First-principles data

formula, symmetry, system, theory, remark, result
non-polar orthorhombic (Pbcn) Hf0.5Zr0.5O2 with Se on 1.56% of the anion sites, -, "stress-free, one quasi-random Hf16Zr16O63Se cell", r²SCAN+rVV10, -, "Q_Bader(Hf), mean 2.73 e; Q_Bader(Zr), mean 2.69 e; Q_Bader(O), mean -1.36 e; Q_Bader(Se), mean -1.07 e"
Nb adatom on free-standing 1L 1H-WSe2 with a WSe6 nanopore (one W and all six Se bonded to it absent), -, -, RPBE on r²SCAN+rVV10 geometries, the same calculation in r2SCAN+rVV10 missed its lab check; the top is a crossing of two electronic states; includes a lasting relaxation of the sheet; the empty opening is metastable, "energy at the penetration transition state, referenced to the free atom -7.36 eV; transition-state energy for passing through the sheet, relative to an adatom on the pristine sheet -6.14 eV"
adsorbate-free Cu(111), -, "Pt atom (in C8H13Pt; bonded to 7 C, and to 3 Cu of the surface) of the adsorbed product of the step Pt(MeCp)Me3 → Pt(MeCp)Me2* + Me*, areal coverage of 1.14 per square nanometer", RPBE ΔSCF on r²SCAN+rVV10 geometries, not checked against measurements; the product may have lower forms; less sure for a transition metal in a compound, "core-level Pt 4f7/2 binding-energy shift (relative to Pt bonded to 8 C in gaseous Pt(MeCp)Me3, after adding the adsorbate-free surface's work function) -1.62 eV"
bare GaN(10-10), -, "C atom (in C6O5W; bonded to W, and to N of the surface) of reacted W(CO)6 (split into C6O5W (on Ga and N) and O (on Ga)), coverage 1.01 per nm²", r²SCAN+rVV10, other products may be lower, d_C-W 2.11 Å; bond length between adsorbate C and surface N 1.18 Å; height z (z = 0 at the top heavy atom of the adsorbate-free surface) 2.3 Å
gaseous CBr2I2, -, name: dibromodiiodomethane, G0W0@ωB97X-D3(BJ)//ωB97X-D3(BJ), not checked against measurements, "IE of occupied level 11, numbered from the top with degenerate levels merged 21.8 eV; IE of occupied level 12, numbered from the top with degenerate levels merged 22.9 eV; IE of occupied level 13, numbered from the top with degenerate levels merged 24.8 eV; IE of occupied level 14, numbered from the top with degenerate levels merged 26.9 eV"
the gas-phase dissociative electron attachment e⁻ + Mn(CO)4 → Mn(CO)3⁻ + CO, -, -, CCSD(T)//ωB97X-D3(BJ), not checked against measurements; some of this molecule's thresholds have a large triples correction; a ground state's spin is unsure, 0 K thermochemical threshold energy 0.14 eV
aqueous-phase reaction of H2O with GeH2(GeH3)-GeH3 (Ge cluster model) that breaks the Ge-Ge bond, -, "extra explicit H2O: 2, medium: pure water, mechanism: direct with no adduct", r²SCAN-D4/SMD//B3LYP-D4, "this method missed its lab check; in ωB97M-V/SMD it lies below a neighboring minimum, so is no barrier from that side", free energy of the second transition state (2 hydrogen transfers) with respect to the isolated reactants at 25 °C 150.7 kJ/mol
single Zr adatom supported on a MoTe2 monolayer sheet, -, -, GGA-PBEsol, the same calculation in r2SCAN+rVV10 missed its lab check on barriers; a closer site of lower spin may have been missed, "ΔE_hop, easy direction 0.533 eV"
4H-SiC, -, "defect pair of B substituting for Si and B substituting for C, 4H structure, net charge -1, Cs-symmetric geometry", HSE06 at r²SCAN's lattice, -, d_avg(B–C) for the defect B nearest to C (3 C neighbors) 1.697 Å; d_avg(B–Si) for the defect B nearest to Si (3 Si neighbors) 1.935 Å
wurtzite AlN, P63mc, "defect pair of a H interstitial defect and B substituting for Al, charge 0, spin 1/2, about Cs symmetry, nucleus: Al with 4 N at 1.89 to 1.93 Å, 3.13 Å from the atom with the most spin, mean of 2 alike", DD-PBE0 on HSE06 geometries, this charge is never the stable one; the isotropic part lacks core polarization, ²⁷Al Fermi contact coupling A_iso 20.0 MHz; ²⁷Al dipolar hyperfine coupling b (A∥ = a_iso + 2b) 1.42 MHz
reactant complex of the gas-phase oxygen transfer Ir(Me-amd)(CO) + N2O → IrO(Me-amd)(CO) + N2, -, "singlet; Me-amd: N,N'-dimethylacetamidinate", ωB97X-D3(BJ), -, entropy change from the isolated reactants at 298 K and 1 bar -162.9 J/(mol K); length of the extra iridium-nitrogen bond connecting the two reaction partners 1.98 Å; MBO of the extra Ir–N bond between the two reactants 0.63; net Hirshfeld charge on the first reactant moiety -0.07 e
adsorbate-free Ti(0001), -, "C atom (in CO; bonded to O, and to 3 Ti of the surface) of reacted Mo(CO)6 (split into C4MoO4 (on Ti), C (on Ti), O (on Ti) and CO (on Ti)), areal coverage of 0.84 per square nanometer", PBEsol ΔSCF on r²SCAN+rVV10 geometries, not checked against measurements; other products may be lower, C 1s core-level shift (work function of the adsorbate-free surface added) with respect to C bound to O and Mo in gaseous molybdenum hexacarbonyl -4.94 eV
surface reaction Ta(HF)(NH)* → Ta(NH)* + HF* on the N termination of ε-phase TaN(10-11), -, -, harmonic transition-state theory on RPBE//rev-vdW-DF2, freeing the products takes more than this barrier; a reactant or product has no intact minimum; further bonds break past the saddle, log10 of the rate constant of the forward reaction in s⁻¹ at 200 °C 12.7; log10 of the rate constant of the forward reaction in s⁻¹ at 300 °C 12.7; log10 of the rate constant of the forward reaction in s⁻¹ at 400 °C 12.7
Ga2O3 with an amorphous structure, -, metal with a share of the trapped electrons at an O vacancy (charge 0), r²SCAN ΔSCF, not checked against measurements; a learned potential made the glass; some sites include a lasting rearrangement of the glass, "ΔEB(Ga 2p) relative to the Ga average in the defect-free film (mean of 62 sites where the atom is Ga) -0.35 eV; lowest Ga 2p chemical shift from the mean gallium binding energy in the defect-free film (62 sites where the atom is gallium) -0.96 eV; Eb(Ga 2p, highest of 62 Ga sites) − Eb(Ga 2p, defect-free film mean) 0.24 eV; 1-sigma scatter of the Ga 2p core-electron binding energy shift (ΔCEBE) across 62 sites where the atom concerned is gallium 0.31 eV; Ga 2p BE shift vs. the defect-free film's Ga mean (average of the 41 sites with 3 O as bonded neighbors) -0.31 eV; Ga 2p BE shift vs. the defect-free film's Ga mean (average of the 19 sites with 4 O as bonded neighbors) -0.42 eV"
Zn4SeS3, P-43m, "Fe on Zn's site, an ordered alloy, with the pure elements as reservoirs", r²SCAN with HSE06 band edges, not checked against measurements, formation energy ΔEf with the Fermi level at the center of the bandgap 1.13 eV; most stable charge state with the Fermi level at midgap 0.00 e
fluorinated (-111) face of monoclinic-phase HfO2 carrying 18.3 fluorine atoms per square nanometer, -, "surface Hf atom (bonded to 3 O and 4 F, and to F of the adsorbate; 2.2 Å below the adsorbate-free surface's top heavy atom) beside intact adsorbed CHF3, areal coverage of 0.76 per square nanometer", r²SCAN ΔSCF on r²SCAN+rVV10 geometries, "its lab check passed, but had no case like this; the surface is metastable, as it has a lower form; its calibration, in a metal, may not carry over; less sure for a transition metal in a compound", "Hf 4f7/2 core-level binding energy (CLBE, from the surface's pre-adsorption vacuum level, aligned to one measured peak) 24.91 eV"